DFT results

Calculations on the Mo(i) defect in rhombohedral Bi3SbTe6 (R-3m) (alloy with ordered site occupancies) with HSE06 (remark: a lower state may be missing; a charge may not be stable; this method missed its lab check on levels) yield a ZPL energy for hole capture by the +2 charge state of 0.53 eV, a reorganisation energy λ for hole capture by a centre of charge +2 of 0.59 eV, a mean phonon energy of the q → q + 1 hole-capture transition with q = +2 of 12 meV, a lower limit of the Huang-Rhys parameter for hole capture at q = +2 of 50.1 and a classical barrier height Eb for nonradiative h⁺ capture at q = +2 of 0.00 eV.

With r²SCAN with HSE06 band edges + a polaron self-interaction correction, we obtain for the Be(La) defect in rhombohedral LaAlO3 (remark: this method missed its lab check on levels) a zero-phonon line for electron capture in charge state 0 of 4.41 eV, a dFC (electron capture, initial charge state 0) of 1.05 eV, an average phonon energy ⟨ħω⟩ for electron trapping at a defect of charge 0 of 62 meV, a Huang–Rhys factor (lower bound) for electron capture in the 0 charge state of 16.8, a classical activation energy for non-radiative electron capture by a centre of charge 0 of 2.71 eV and an emission linewidth at 300 K for electron capture by the 0 charge state of 0.66 eV.